First-principles data

According to rev-vdW-DF2, RuCl4* + Zn* → RuCl3* + ZnCl* over Ru(0001) at an Zn precoverage of 15.7 per nm² (supercell area of 1.02 nm²) (remark: this method missed its lab check on clean surfaces' barriers; the path's real top is probably higher; the clean surface's value is doubtful; the barrier may be too low, as DFT didn't follow the whole path; only an estimate, as no saddle converged) has an energy of the transition state less that on the clean surface, both relative to the gas of 2.94 eV.